We ran DFT-LDA on AgCdHgBSe₄ (I4̄) and found that its heat of formation is -0.20 eV atom⁻¹.
When SrCa2Pd2 (P4/mbm) is calculated with r²SCAN, the heat of formation is -0.54 eV atom⁻¹.